Gd$_{2}$CuGa$_{3}$ in P3m1 | DFT-r2SCAN | mean atomic volume 20.2 A^3/atom
C$_{14}$H$_{18}$N$_{4}$O$_{2}$ in P-1 | r2SCAN+rVV10 | mean atomic volume 8.6 A^3/atom
Tm$_{2}$ReC$_{2}$ in Pnma | DFT-r2SCAN | mean atomic volume 15.8 A^3/atom
Sc2MoFe5B2 in P4/mbm | DFT-r2SCAN | mean atomic volume 12.3 A^3/atom
Ag$_{2}$ZnPdF$_{6}$ in P2$_{1}$/c | DFT-r2SCAN | mean atomic volume 13.4 A^3/atom
YbAgF$_{4}$ in I4/mcm | DFT-r2SCAN | mean atomic volume 13.9 A^3/atom
NaSc2PaO6 in #146 | DFT-r2SCAN | mean atomic volume 13.1 A^3/atom
Hf$_{2}$TiNiPd$_{3}$As$_{4}$ in Pm | DFT-r2SCAN | mean atomic volume 17.0 A^3/atom
Sc$_{3}$ZrS$_{4}$ in P2/c | DFT-r2SCAN | mean atomic volume 17.7 A^3/atom
Y3MgCo in P-1 | DFT-r2SCAN | mean atomic volume 26.6 A^3/atom
MgNi$_{6}$In$_{5}$ in Immm | DFT-r2SCAN | mean atomic volume 14.9 A^3/atom
Mg$_{6}$ZnSb in Amm2 | DFT-r2SCAN | mean atomic volume 21.6 A^3/atom